Calculated properties

An In atom (bonded to 5 O; 2.42 Å from the defect) at interstitial H (charge +1; as a hydroxyl; nearest metals In at 2.4 Å, In at 2.6 Å, Zn at 2.8 Å, Zn at 2.8 Å and Ga at 2.8 Å) in amorphous InGaZnO4 quenched at 270 K/ps was studied in r2SCAN (remark: not checked against measurements; a learned potential made the glass; without the cell's charged background, about 0.2 eV higher per unit of positive charge; with the core hole its sign may differ), where its initial-state In 1s core-level shift (CLS) from the mean In binding energy in the defect-free film equals 0.20 eV and its initial-state In 1s core-level shift (CLS) from the same atom's binding energy in the pristine structure equals 0.49 eV.